Within r2SCAN+rVV10, Te$_{4}$O$_{9}$ [R$\bar{3}$] is found to have a computed spin-orbit-corrected direct band-gap energy of 2.96 eV. Sr$_{2}$CaI$_{6}$ [C2/m] was studied in r2SCAN+rVV10, where its computed spin-orbit-corrected direct band-gap energy equals 3.87 eV. lead(II) zirconate (PbZrO$_{3}$) [Pbam] was studied in r2SCAN, where its computed spin-orbit-corrected direct band-gap energy equals 2.98 eV. Within r2SCAN+rVV10, CaPbBr4 [C2/m] is found to have a computed spin-orbit-corrected direct band-gap energy of 3.01 eV. Na$_{2}$TeCl$_{6}$ [R$\bar{3}$] was studied in r2SCAN+rVV10, where its computed spin-orbit-corrected direct band-gap energy equals 3.09 eV. Within r2SCAN, Ba$_{5}$Ta$_{2}$O$_{9}$(O$_{2}$) [C2/c] is found to have a computed spin-orbit-corrected direct band-gap energy of 3.55 eV.